Computed values

compound, symmetry, functional, ΔEf [eV atom⁻¹]
LiHgBr3 (lithium mercury bromide), Pnma, r2SCAN+rVV10, -1.0
K2AgF6 (potassium silver fluoride), I4/mmm, r2SCAN, -2.0
TaRh2B2 (tantalum rhodium boride), P3_1, PBE, -0.3
LiMnH2F6, P-1, r2SCAN+rVV10, -2.5
NbFeB (niobium iron boride), I4_1/amd, r2SCAN, -0.5
Mo4BeB3, I4/mcm, PBE, -0.4
CoPtO4 (cobalt platinum oxide), P2_1/c, r2SCAN, -0.8
Ra4TiSi3O12, P1, HSE06, -3.0